[HSE] 3C-SiC (F-43m), Cu on Si's site, 3C polytype, charge 0, spin 3/2, about Td symmetry, nucleus: Si with 4 C at 1.88 to 1.89 Å, 5.34 Å from the atom with the most spin, mean of 12 alike (remark: the isotropic part lacks core polarization): smallest-magnitude principal value of the ²⁹Si hyperfine tensor = 0.43 MHz, ²⁹Si hyperfine parameter A2 (principal values ordered by magnitude) = 0.57 MHz, largest-magnitude principal component of A(²⁹Si) = 0.64 MHz